{"formula": "surface reaction Ru(PF3)5_ads → Ru(PF3)4_ads + PF3_ads on Ru(0001) with an I precoverage of 2.5 × 10¹⁴ atoms/cm²", "case": "1.59 nm² cell", "xc": "rev-vdW-DF2", "remark": "the layer has a lower arrangement that the search missed; the search may have missed a lower arrangement of the layer; the saddle is mainly another motion than the bond's breaking; a reactant or product has no intact minimum; further bonds break past the saddle", "length of the breaking Ru-P bond in the transition state [Å]": 2.35, "magnitude of the TS imaginary frequency with the slab atoms held fixed [cm-1]": 55, "q_Bader(ads) at the TS [e]": -0.19, "E_ZPE(TS) − E_ZPE(IS) [eV]": -0.02}